Simulation summary

With ωB97M-V/SMD//B3LYP-D4 with no outer waters and a literature proton hydration energy, we obtain for the aqueous equilibrium C4H15N3²⁺ ⇌ C4H14N3⁺ + H⁺ (ligand, in any protonation state: diethylenetriamine) (remark: this method missed its lab check; the method's mean absolute error on like measurements is 3.0 log units) an acid dissociation constant (pKa) at 25 °C of 5.5 and a ΔG°_rxn(25 °C) of 31.7 kJ mol⁻¹. With PBE0-D3(BJ)/SMD//B3LYP-D4 with no outer waters and a literature proton hydration energy, we obtain for the aqueous equilibrium [MoO2(C2H4NO2)(C2H5NO2)(OH)] ⇌ [MoO3(C2H4NO2)(C2H5NO2)]⁻ + H⁺ (ligand, in any protonation state: glycinate) (remark: the same calculation in ωB97M-V/SMD missed its lab check; the method's mean absolute error on like measurements is 4.1 log units) an acid dissociation constant (pKa) at 25 °C of 7.1. Calculations on the dissociation of [Ce(C2H3O2)(H2O)7]²⁺ into [Ce(C2H3O2)(OH)(H2O)5]⁺, H2O and H⁺ in water (ligand, in any protonation state: acetate) with PBE0-D3(BJ)/SMD//B3LYP-D4 with 12 explicit outer waters (remark: the same calculation in ωB97M-V/SMD missed its lab check; the method's mean absolute error on like measurements is 2.2 log units) yield an acid dissociation constant (pKa) at 25 °C of 3.4. With ωB97M-V/C-PCM//B3LYP-D4 with no outer waters and a literature proton hydration energy, we obtain for the ionization of [In(NO3)(H2O)5]²⁺ in water to H⁺ and the conjugate base [In(NO3)(OH)(H2O)4]⁺ (ligand, in any protonation state: nitrate) (remark: the same calculation in ωB97M-V/SMD missed its lab check) an acid dissociation constant (pKa) at 25 °C of -6.6. With ωB97M-V/SMD//B3LYP-D4 with no outer waters and a literature proton hydration energy, we obtain for [Nb(C4H4O6)(OH)3(H2O)] = [NbO(C4H4O6)(OH)2]⁻ + H2O + H⁺ in water (ligand, in any protonation state: L-tartrate) (remark: this method missed its lab check; the method's mean absolute error on like measurements is 4.1 log units) an acid dissociation constant (pKa) at 25 °C of -1.1 and a ΔG°_rxn(25 °C) of -6.1 kJ mol⁻¹. Calculations on the dissociation of [Zn(NH3)2(H2O)4]²⁺ into [Zn(NH3)2(OH)(H2O)2]⁺, H2O and H⁺ in water with ωB97M-V/C-PCM//B3LYP-D4 with no outer waters and a literature proton hydration energy (remark: the same calculation in ωB97M-V/SMD missed its lab check) yield an acid dissociation constant (pKa) at 25 °C of 5.9. Calculations on [ZrF2(OH)2(H2O)2] = [ZrF2(OH)3(H2O)]⁻ + H⁺ in aqueous solution with ωB97M-V/SMD//B3LYP-D4 with 12 explicit outer waters plus a DLPNO-CCSD(T) correction found without them (remark: the same calculation in ωB97M-V/SMD missed its lab check; the method's mean absolute error on like measurements is 1.9 log units) yield an acid dissociation constant (pKa) at 25 °C of 6.7. With r2SCAN-D4/SMD//B3LYP-D4 with no outer waters and a literature proton hydration energy, we obtain for the aqueous equilibrium C6H22N4⁴⁺ ⇌ C6H21N4³⁺ + H⁺ (ligand, in any protonation state: triethylenetetramine) (remark: the same calculation in ωB97M-V/SMD missed its lab check; the method's mean absolute error on like measurements is 3.4 log units) an acid dissociation constant (pKa) at 25 °C of 0.9. Calculations on [Ir(OH)3(H2O)3] = [Ir(OH)4(H2O)2]⁻ + H⁺ in aqueous solution with PBE0-D3(BJ)/SMD//B3LYP-D4 with no outer waters and a literature proton hydration energy (remark: the same calculation in ωB97M-V/SMD missed its lab check; the method's mean absolute error on like measurements is 4.1 log units) yield an acid dissociation constant (pKa) at 25 °C of 12.9. With LC-ωPBE-D3(BJ)/SMD//B3LYP-D4 with no outer waters and a literature proton hydration energy, we obtain for the ionization equilibrium [GeCl(OH)3] + H2O ⇌ H⁺ + [GeCl(OH)4]⁻ in water (remark: the same calculation in ωB97M-V/SMD missed its lab check; the method's mean absolute error on like measurements is 4.1 log units) an acid dissociation constant (pKa) at 25 °C of 6.7. With ωB97M-V/C-PCM//B3LYP-D4 with no outer waters and a literature proton hydration energy, we obtain for the solution-phase equilibrium [WO2(OH)(H2O)3]⁺ ⇄ [WO2(OH)2(H2O)2] + H⁺ (solvent: water) (remark: the same calculation in ωB97M-V/SMD missed its lab check) an acid dissociation constant (pKa) at 25 °C of -11.1. Calculations on the loss of H⁺ and 2 H2O from [VO2Cl(H2O)3] to form [VO2Cl(OH)]⁻ in water with ωB97M-V/SMD//B3LYP-D4 with 12 explicit outer waters (remark: this method missed its lab check; the method's mean absolute error on like measurements is 1.6 log units) yield an acid dissociation constant (pKa) at 25 °C of -0.9 and a ΔG°_rxn(25 °C) of -5.2 kJ mol⁻¹.